HSE06 hybrid DFT predicts that migration of the Ca interstitial in theta-Al2O3 (path: the lowest for long-range travel along one line, charge +2) (remark: not checked against measurements) has a lowest principal value of the saddle's elastic dipole less the ground state's orientation average (positive if it expands the crystal) of -12.6 eV, a middle principal value of the saddle's elastic dipole less the ground state's orientation average (positive if it expands the crystal) of 0.7 eV and a highest principal value of the saddle's elastic dipole less the ground state's orientation average (positive if it expands the crystal) of 19.4 eV.